DFT results

Q: What does DFT (PBEsol) give for InCdRbBr<sub>6</sub> in P312?
A: The lowest optical phonon at the zone centre (negative if imaginary) is 32.34 cm⁻¹, the mean electronic relative permittivity is 3.302, the long-wavelength refractive index (mean over directions) is 1.817 and the birefringence (extraordinary less ordinary index) is -0.175.

Task: estimate the DFT (PBEsol) result for Co<sub>2</sub>LaMgP<sub>2</sub> in P-3m1.
Answer: lowest optical phonon at the zone centre (negative if imaginary) 111.3 cm⁻¹

Task: estimate the DFT (PBEsol) result for Ca<sub>2</sub>SrSSe<sub>2</sub> in Immm (-3.6% biaxial strain in the (001) plane, other dimensions held).
Answer: lowest optical phonon at the zone centre (negative if imaginary) 110.6 cm⁻¹, mean electronic relative permittivity 5.757 and long-wavelength refractive index (mean over directions) 2.399

Q: What does hybrid DFT (HSE06) give for MgLi2SiTe4 in I-42m?
A: The lowest optical phonon at the zone centre (negative if imaginary) is 51.14 cm⁻¹.

Q: What does DFT (PBEsol) give for Ir<sub>5</sub>W<sub>3</sub> in Amm2 (on the lattice of V3Ir5)?
A: The lowest optical phonon at the zone centre (negative if imaginary) is 121.4 cm⁻¹.

Q: What does hybrid DFT (HSE06) give for NbIr in P4/mmm (-0.8% biaxial strain in the (110) plane)?
A: The lowest optical phonon at the zone centre (negative if imaginary) is 151.2 cm⁻¹.

Q: What does DFT (r2SCAN) give for Pt<sub>2</sub>W in Immm (+2% biaxial strain in the (001) plane)?
A: The lowest optical phonon at the zone centre (negative if imaginary) is 99.49 cm⁻¹.

Task: estimate the PET-OMAD-S (machine-learned potential) result for AgCuHgSnTe4 in I-4 (at 8 GPa).
Answer: lowest optical phonon at the zone centre (negative if imaginary) -29.92 cm⁻¹

Q: What does DFT (r2SCAN) give for ZnSr<sub>2</sub>O<sub>3</sub> in Pnma?
A: The lowest optical phonon at the zone centre (negative if imaginary) is 57.37 cm⁻¹, the mean electronic relative permittivity is 3.774 and the long-wavelength refractive index (mean over directions) is 1.943.

Task: estimate the DFT (PBEsol) result for Mg3Zn2O5 in C2/m (-1.5% biaxial strain in the (010) plane).
Answer: lowest optical phonon at the zone centre (negative if imaginary) 139.2 cm⁻¹

Task: estimate the r2SCAN+D3(BJ)-ATM result for Sr2ZrTiO6 in C2/m.
Answer: lowest optical phonon at the zone centre (negative if imaginary) 60.04 cm⁻¹, mean electronic relative permittivity 4.835 and long-wavelength refractive index (mean over directions) 2.199

Q: What does rVV10 give for LaSeCl in Pmmn?
A: The lowest optical phonon at the zone centre (negative if imaginary) is -43.10 cm⁻¹.

Q: What does DFT (PBEsol) give for Al<sub>2</sub>CuNiPt<sub>2</sub> in R3m (+2.25% shear strain between [1-100] and [11-20])?
A: The lowest optical phonon at the zone centre (negative if imaginary) is 57.48 cm⁻¹.

Q: What does PET-MAD-S 1.6 (machine-learned potential) give for B<sub>4</sub>PAsSb<sub>2</sub> in Pmm2?
A: The lowest optical phonon at the zone centre (negative if imaginary) is 113.9 cm⁻¹.

Task: estimate the DFT (PBEsol) result for MgTiIrZn in F-43m.
Answer: lowest optical phonon at the zone centre (negative if imaginary) 111.7 cm⁻¹, electron-phonon coupling constant λ 0.520 and electrons' mean free path at 300 K 2.869 nm

Q: What does Stillinger-Weber (force field) give for ZnCd<sub>2</sub>S<sub>2</sub>Te in Imm2?
A: The lowest optical phonon at the zone centre (negative if imaginary) is 84.39 cm⁻¹.

Q: What does EAM (force field) give for Pt<sub>6</sub>MoMg in P4/mmm?
A: The lowest optical phonon at the zone centre (negative if imaginary) is 65.38 cm⁻¹.

Task: estimate the DFT (r2SCAN) result for HgCd<sub>2</sub>MgS<sub>4</sub> in Pm (-1.2% uniaxial strain along [001]).
Answer: lowest optical phonon at the zone centre (negative if imaginary) 29.10 cm⁻¹, mean electronic relative permittivity 5.482 and long-wavelength refractive index (mean over directions) 2.341

Task: estimate the DFT (r2SCAN) result for L21 AlCo<sub>2</sub>Cr.
Answer: lowest optical phonon at the zone centre (negative if imaginary) 251.1 cm⁻¹

Task: estimate the DFT (r2SCAN) result for Sn<sub>5</sub>Sr in P6/mmm.
Answer: lowest optical phonon at the zone centre (negative if imaginary) 43.32 cm⁻¹

Task: estimate the rVV10 result for InSb<sub>3</sub>Se<sub>2</sub>Te<sub>4</sub> in R3m.
Answer: lowest optical phonon at the zone centre (negative if imaginary) 18.58 cm⁻¹

Q: What does DFT (PBEsol) give for strontium peroxide in Immm (at 5 GPa)?
A: The lowest optical phonon at the zone centre (negative if imaginary) is 199.7 cm⁻¹.

Q: What does HISS give for TaNbAl6 in P4/mmm?
A: The lowest optical phonon at the zone centre (negative if imaginary) is -210.2 cm⁻¹.

Q: What does r2SCAN+rVV10 give for PbBrI in C2/m?
A: The lowest optical phonon at the zone centre (negative if imaginary) is 21.71 cm⁻¹.